First-principles data

Mg2(SeO3)F2 (No. 62) / r²SCAN / √⟨u²⟩ per Cartesian component for Mg at 0 K 0.050 Å / √⟨u²⟩ per Cartesian component for Se at 0 K 0.036 Å / √⟨u²⟩ per Cartesian component for O at 0 K 0.057 Å / √⟨u²⟩ per Cartesian component for F at 0 K 0.059 Å
SrCaAuSb (No. 216) / r2SCAN+rVV10 and r2SCAN / maximum thickness-shear electromechanical coupling coefficient k² 0.0 % / maximum effective transverse piezoelectric coefficient e_31,f 0.06 C m⁻² / energy-harvesting figure of merit FOM_max 0.01 GPa